DFT results

HSE06 predicts that amorphous Si<sub>11</sub>Sb<sub>8</sub>Se<sub>81</sub> (remark: a learned potential made the glass; the network and its density may be an artifact of the potential) has a calculated E<sub>gap</sub> (excl. tail states) of 2.301 eV. r2SCAN gives Zn2MnSe3 [Cc] a minimum magnon velocity v<sub>min</sub> of 0.45 km s⁻¹. r2SCAN with spin–orbit coupling predicts that K<sub>3</sub>HgMn<sub>2</sub>Cl<sub>9</sub> (potassium mercury manganese chloride) [P-3m1] has a μ<sub>orb</sub> of Mn (spins ∥ c) of 0.004 μB and a μ<sub>orb</sub> of Mn (spins ∥ a) of 0.004 μB. r2SCAN with spin–orbit coupling gives FeNiPt<sub>2</sub> intermetallic [I4/mmm] a μ<sub>orb</sub> of Fe (spins ∥ c) of 0.082 μB, a μ<sub>orb</sub> of Ni (spins ∥ c) of 0.038 μB, a μ<sub>orb</sub> of Pt (spins ∥ c) of 0.088 μB, a μ<sub>orb</sub> of Fe (spins ∥ a) of 0.084 μB, a μ<sub>orb</sub> of Ni (spins ∥ a) of 0.022 μB and a μ<sub>orb</sub> of Pt (spins ∥ a) of 0.094 μB. r2SCAN predicts that HfZr2IrAu2In3 [Amm2] has a quadrupole asymmetry parameter for hafnium of 0.42 and a quadrupole asymmetry parameter for zirconium of 0.00. r2SCAN predicts that Bi<sub>3</sub>IrO<sub>7</sub> (bismuth iridium oxide) [P-1] has a size of the spin moment per iridium atom with spin-orbit interaction included of 0.50 μB. r2SCAN with spin–orbit coupling predicts that NbCo<sub>2</sub>Ir intermetallic [P4/mmm] has a magnetic anisotropy constant K of 1.83 MJ/m³, a MCA energy of 0.30 meV per magnetic atom, an anisotropy field of 13 T, a κ (magnetic hardness) of 4.18 and a theoretical maximum energy product of 26 kJ/m³. HSE06 predicts that substitutional Ni on the Ta site (Ni<sub>Ta</sub>) in amorphous Ta<sub>28.57</sub>O<sub>71.43</sub> (at.%) (remark: this method missed its lab check; a learned potential made the glass) has a σ[ε<sub>vert</sub>(-2→-1) − E<sub>VBM</sub>] over sites of 0.08 eV, a σ[ε<sub>vert</sub>(-2→-3) − E<sub>VBM</sub>] over sites of 0.17 eV and a σ[ε<sub>vert</sub>(-3→-2) − E<sub>VBM</sub>] over sites of 0.14 eV. r2SCAN+U predicts that EuZn<sub>13</sub> intermetallic [Fm-3c] has a Curie temperature T<sub>C</sub> of 4.7 K, a mean-field ordering temperature of 5.6 K, a T<sub>CW</sub> of 5.6 K and a magnon band width of 0.84 meV. When EuZn13 (Fm-3c) is measured, the Curie-Weiss temperature is 18 K (NaZn13 type). r2SCAN gives tetragonal CuIn₂AsS₂ [I4̄m2] a one-dimensional rms displacement of Cu atoms at 298 K of 0.143 Å, a one-dimensional rms displacement of In atoms at 298 K of 0.115 Å, a one-dimensional rms displacement of As atoms at 298 K of 0.112 Å and a one-dimensional rms displacement of S atoms at 298 K of 0.106 Å. r2SCAN with spin–orbit coupling gives MnPtGa intermetallic [P-62m] a μ<sub>orb</sub> of Mn (spins ∥ c) of 0.027 μB, a μ<sub>orb</sub> of Ga (spins ∥ c) of -0.007 μB, a μ<sub>orb</sub> of Mn (spins ∥ a) of 0.019 μB and a μ<sub>orb</sub> of Ga (spins ∥ a) of -0.007 μB. r2SCAN+rVV10 predicts that Rb8Au2O3 [C2/m] has a V<sub>zz</sub> at the Au nucleus of 2.61 ×10²¹ V/m², a quadrupole asymmetry parameter for gold of 0.48, an Au quadrupolar coupling constant C<sub>Q</sub> (absolute value) of 34.5 MHz and a highest NQR transition frequency for Au of 17.9 MHz.